gaseous CuHF (name: fluorohydridocopper) was studied in binary-encounter-Bethe (BEB) theory on G0W0 levels//ωB97X-D3(BJ) (remark: not checked against measurements), where its total cross section for ionization by electron impact at 200 eV equals 4.72 Å², its total cross section for ionization by electron impact at 500 eV equals 3.33 Å² and its total cross section for ionization by electron impact at 1000 eV equals 2.21 Å².

neutral hydrolysis in water of the Si–C linkage in SiF$_3$–CH$_2$NH$_2$ (cluster model of a low-k film as made or after plasma exposure) (3 additional explicit water molecules, pure water, associative mechanism) was studied in ωB97M-V/SMD//B3LYP-D4 (remark: this method missed its lab check), where its ΔE$_{elec}$ of the product complex vs. separated reactants equals -221.8 kJ/mol.

Within PBEsol on HSE06 geometries, a Si dangling bond (backed by three O) with added Cl (charge 0; 4.6 Å into the amorphous SiO2 from the interface; nearest its centre are Cl at 1.0 Å, Si at 1.0 Å and O at 2.1 Å) in a stack of SiO2 on Si(110) (remark: atoms' shifts narrowly missed their lab check; one small model of the interface) is found to have an initial-state O 1s XPS shift produced by the defect at a single atomic site 3.9 Å from its center of -0.02 eV, an initial-state Si 2p XPS shift produced by the defect at a single atomic site 4.0 Å from its center of 0.01 eV, an initial-state O 1s XPS shift produced by the defect at a single atomic site 4.1 Å from its center of -0.02 eV, an initial-state O 1s XPS shift produced by the defect at a single atomic site 4.2 Å from its center of 0.02 eV, an initial-state O 1s XPS shift produced by the defect at a single atomic site 4.4 Å from its center of 0.03 eV and an initial-state Si 2p XPS shift produced by the defect at a single atomic site 4.7 Å from its center of -0.07 eV.

Within PW6B95-D3(BJ)//ωB97X-D3(BJ), the gas-phase ligand exchange PtH2(CH3)Cp + SiH4 → PtH3Cp + SiH3CH3 (remark: not checked against measurements) is found to have a 298 K reaction enthalpy of -65.4 kJ/mol.

The K$_{\mathrm{Al}}$ defect in InAl$_3$As$_4$ (#215) (ordered alloy, elemental reference states for all atomic chemical potentials) was studied in r2SCAN with HSE06 band edges + a polaron self-interaction correction (remark: not converged with the cell's size; not checked against measurements), where its ΔH$_f$ (E$_F$ = E$_{VBM}$ + E$_g$/2) equals 3.10 eV and its equilibrium charge state for a mid-gap Fermi level equals -1 e.

Within DD-PBE0 on HSE06 geometries, the Ag$_{\mathrm{Ge}}$ defect in rutile germania (#136) (charge -1, spin 1, about D2h symmetry, nucleus: Ge with 6 O at 1.82 to 1.92 Å, 3.46 Å from the atom with the most spin, mean of 4 alike) is found to have an e²qQ/h of ⁷³Ge of 30.5 MHz and an atomic spin population (Voronoi partitioning) of 0.002 electrons.

Within DD-RSH-CAM, the Be$_{\mathrm{Si}}$ defect in hafnium orthosilicate (#141) (remark: this charge state isn't settled) is found to have a shortest Be–O bond length, q = -1 of 1.60 Å, a Be dopant offset from the lattice site at q = -1 of 0.17 Å, a shortest Be–O bond length, q = -2 of 1.64 Å and a Be dopant offset from the lattice site at q = -2 of 0.01 Å.

Within r²SCAN, β-Ga2O3 (C2/m) with V on 8.33% of the Ga sites (3.2×10²¹ cm⁻³) (periodic array of neutral dopants, site beside 6 O, at the undoped r2SCAN lattice, no spin-orbit coupling) (remark: not checked against measurements; one dopant per cell can't show mixed charge states) is found to have a number of delocalized host-band carriers per dopant atom of 0.00.

an O vacancy with one H inside, in amorphous InMgO (cation ratio In:Mg = 5:1) (+1 charge state, H–In bond lengths 1.84 Å and 2.08 Å, shortest H···O distance 2.72 Å) was studied in r²SCAN (remark: a learned potential made the glass; this method's wavenumbers just missed their lab check), where its frequency of the highest harmonic H mode equals 1445 1/cm and its Q$_B$(H) equals -0.47 e.

The reaction MgCl2(CH3CN)* + CH3CN(g) → MgCl2(CH3CN)2* at a top Mg atom (originally bonded to 5 O) on unpassivated MgO(100) surface (1.41 nm² supercell) was studied in RPBE//r2SCAN+rVV10 (remark: not checked against measurements; a state may be metastable), where its energy change on ligand uptake equals -0.01 eV.

Within r²SCAN, a near-interfacial O vacancy in the am-Al$_2$O$_3$/ZnO(11$\bar{2}$0) heterostructure (at a depth of 0.8 Å in amorphous Al$_2$O$_3$ from interface 2, with 2 Al and 1 Zn nearest neighbors) (remark: one site in one model; one charge is only metastable; includes a wider rearrangement of the stack; not converged with the cell's size; a lower structure may be missing; the same calculation in HSE06 missed its lab check) is found to have an E$_t$ − E$_v$ (+2/+1), ZnO of 2.63 eV and an E$_t$ − E$_v$ (+2/0), ZnO of 2.00 eV.

AlN, layered hexagonal, buckling suppressed by constraint, cation-site dopants B (4.17%) and La (4.17%) (0 GPa, Al$_{44}$B$_2$La$_2$N$_{48}$ quasirandom supercell, single configuration) was studied in LDA (remark: not checked against measurements), where its unit-cell parameter a equals 3.307 Å and its lattice constant c equals 4.200 Å.

Within PBEsol ΔSCF on r2SCAN+rVV10 geometries, an N atom (bonded to 2 C and In; accepting an H bond from O) of intact adsorbed In(NMe2)3 on amorphous InGaZnO4 with 6.9 OH per nm² (coverage 0.86 per nm²) (remark: not checked against measurements; one small patch, and a learned potential made the glass; the surface is metastable, as it has a lower form) is found to have a core-level N 1s binding-energy shift (relative to N bonded to 2 C and In in gaseous In(NMe2)3) of 0.20 eV.

gaseous LiC10H28NOSi2 in the saturated vapor over solid Li2(hmds)2(C4H10O)2 (C4H10O has SMILES CCOCC) (molecular solid crystallizing in P$\bar{4}$n2, primitive cell containing 2 formula units) was studied in r2SCAN-D4//rev-vdW-DF2 (remark: the same calculation in rev-vdW-DF2 missed its lab check on differences between like compounds; melting and decomposition are ignored; this method overstates metal-organics' vapor pressures, on average over tenfold; a very soft mode may overstate the entropy and pressure), where its equilibrium mole fraction at the temperature corresponding to a vapor pressure of 1 mmHg equals 0.17.

Within RPBE on rescaled r2SCAN geometries, the Si_Mo–Cl_Mo defect pair in molybdenum (#229) (108-site supercell, 3.58 Å apart on lattice sites 3.15 Å apart, no shared host neighbours) (remark: the same calculation in r2SCAN missed its lab check on indium's pairs in Cu and Ag; may not be converged with the k-mesh) is found to have a binding energy (positive for attraction) of -0.061 eV.

Within rev-vdW-DF2, the reaction Ru(Me-amd)2(CO)2* + O* → Ru(Me-amd)2(CO)* + CO2* on Ru(0001) precovered with 5.0 O per nm² (1.59 nm² cell, Me-amd: N,N'-dimethylacetamidinate) (remark: the barrier may be far too high, as the path may not begin at the reactant's lowest pose; a lower path, on which other bonds change too, may exist; the barrier may be too low, as DFT didn't follow the whole path; DFT didn't follow the whole path) is found to have a TS Ru···C distance (bond cleavage) of 2.08 Å, a r(C···O) of the newly forming bond in the transition structure of 1.77 Å, an abs(ν$_{imag}$) at the TS, rigid slab of 472 1/cm, a total net Bader charge of the adsorbed species in the TS geometry of -1.13 e and a zero-point energy contribution to the forward activation barrier of -0.08 eV.